DFT results

Calculations on Al2CrGe in I4/mmm (strained +5.4% in shear between [100] and [001]) with r2SCAN yield a net magnetic moment μ of 0.00 μB per atom.
With r2SCAN, we obtain for TiTe3 (titanium telluride) in P4/mmm ((110) plane strained biaxially by +2%, remaining dimensions unchanged) a net magnetic moment μ of 0.47 μB per atom.
Calculations on Li2ReI6 (lithium rhenium iodide) in P-31m with rVV10 (remark: not the ground state) yield a net magnetic moment μ of 0.33 μB per atom.
Calculations on Mn3ZnGe2 (manganese zinc germanide) in P6/mmm (in the Mn3SnGe2 lattice) with WC yield a net magnetic moment μ of 1.10 μB per atom.
With LAK, we obtain for the Co-Pt compound CoPt in P-3m1 (ε_biax = +0.5% in the (0001) plane) a net magnetic moment μ of 1.17 μB per atom. As measured, unstrained CoPt (L1_0, P4/mmm) has a saturation moment per atom of 0.95 μB (sample only partially ordered, neutron diffraction).
Calculations on Ca2RuSbO6 in C2/m (on the lattice of Ca2RuBiO6) with PBEsol yield a net magnetic moment μ of 0.10 μB per atom.
Calculations on VTaMnGe (vanadium tantalum manganese germanide) in F-43m (in the VCrMnGe lattice) with LDA yield a net magnetic moment μ of 0.00 μB per atom.
Calculations on Hf2VTe6 (hafnium vanadium telluride) in C2/m with HSE06+D3(BJ) yield a net magnetic moment μ of 0.20 μB per atom.